compound & space group & case & theory & remark & net spin on the atom (in its Voronoi cell) [electrons] \\
\hline
monoclinic hafnium dioxide & #14 & Nb atom occupying a Hf lattice site (NbHf), charge 0, spin 1/2, about C1 symmetry, nucleus: Hf with 7 O at 2.05 to 2.24 Å, 3.4 Å from the atom with the most spin & r²SCAN on HSE06 geometries & - & 0.008 \\
4H-carborundum & - & F atom occupying a C lattice site next to a vanadium atom occupying a Si lattice site, 4H polytype, charge +1, spin 3/2, on the hexagonal site of C and the quasi-cubic site of Si, about C1 symmetry, nucleus: V with 3 C at 2.00 to 2.04 Å and 1 F at 2.05 Å, part of the defect and with the most spin & PBEsol on HSE06 geometries & this charge is never the stable one; a state with opposed spins is lower; the ground state is unsure & 1.869 \\